Crystal  Space group  System  Method  Remark  Result
Ba2N  R-3m  -  r2SCAN+D3(BJ)  -  electronic density of states near the Fermi level (within about 0.2 eV) 0.527 states/eV per atom; average electron speed at the Fermi level 3.121 10⁵ m/s
Ta2WPtSi4  Pm  -0.75% uniaxial strain along [010]  PET-OMAD-S (machine-learned potential)  -  atomic volume 15 A^3/atom
ordered Ta0.5Nb0.5N  Pmmn  pressurized to 5 GPa  optB88-vdW  -  electronic density of states near the Fermi level (within about 0.2 eV) 0.420 states/eV per atom
TiPt3SSe7  Pm  at 2 GPa  DFT-r2SCAN  -  electronic density of states near the Fermi level (within about 0.4 eV) 0.198 states/eV per atom
AsFe  Fm-3m  -  DFT-PBE  not the ground state; doubtful: it includes the strain energy of another functional's geometry  energy difference ΔE with respect to the P63/mmc phase 359.7 meV/atom
Ba6CN2Te  P-6m2  -  DFT-HSE06  -  theoretical direct band gap 0.485 eV
Al2B3GaN6  Amm2  pressurized to 3 GPa  HSE06@PBE  -  theoretical direct band gap 3.407 eV
O2RbSc  R-3m  -  PET-OMat-S (machine-learned potential)  -  softest optical mode frequency at q = 0 (negative if unstable) 84.83 cm⁻¹
CeCuGeH  P-3m1  fixed CeCuSnH cell  SevenNet-l3i5+D3(BJ) (machine-learned potential)  -  elastic stiffness constant C44 31.92 GPa; polycrystalline Poisson's ratio ν (Hill average) 0.264; longitudinal sound speed in the polycrystalline material 3.743 km/s; polycrystalline transverse sound velocity 2.119 km/s; θ_D from the mean sound velocity 271.1 K
HfNa2O6W  C2  -  HSE06@PBE  -  theoretical bandgap 5.3 eV
CoNiO2  R-3m  under biaxial strain of +0.75% in the (0001) plane  MACE-MPA-0 (machine-learned potential)  -  atomic volume 11 A^3/atom
MgOP4Y4  P-43m  -  MACE-MPA-0 (machine-learned potential)  -  softest optical mode frequency at q = 0 (negative if unstable) 65.57 cm⁻¹
Au2MnS4Sn  I-42m  -  DFT-PBE  -  electronic density of states near the Fermi level (within about 0.2 eV) 0.229 states/eV per atom; degree of spin polarisation around E_F 22.29 %; highest spin moment of any atom 3.930 Bohr magnetons
AlBP2  P3m1  under biaxial strain of +2% in the (0001) plane  DFT-r2SCAN  -  CBM effective mass 0.40 m_e
HfMoNi  Imma  -  DFT-PBEsol  -  first-shell Mo bond distance (max.) 2.570 angstrom
CaNiO6Si2  C2/c  -2% strain applied along the [001] axis  DFT-PBE  -  net magnetic moment μ 0.2 μ_B/atom
BaFe2O6Ti  R3  -  DFT (LDA)  -  net magnetic moment μ 0.0 μ_B/atom
GaC6  P6/mmm  -  DFT-PBE  -  atomic volume 14 A^3/atom
Pd4Au3Ag2In3  P-3m1  at 3 GPa  DFT-r2SCAN  -  theoretical bandgap 0.0 eV
O6Se2Ti  P2_1/c  under biaxial strain of +1.6% in the (001) plane  optB86b-vdW+U  -  theoretical bandgap 2.8 eV
KLaO6Sn2  P4/mmm  -  vdW-DF  doubtful: it includes the strain energy of another functional's geometry  enthalpy of formation -2.1 eV per atom
ordered Hg0.5Zn0.5O  Cmmm  -  DFT (LDA)  -  atomic volume 15 A^3/atom
BiCd2O6Ta  R-3  under biaxial strain of -3% in the (0001) plane  DFT-PBE  -  average in-plane stress (σ_xx + σ_yy)/2 (tensile > 0) -8.599 GPa
HfTa3C4  Pm-3m  at 7.5 GPa  RPBE  -  electronic density of states near the Fermi level (within about 0.2 eV) 0.282 states/eV per atom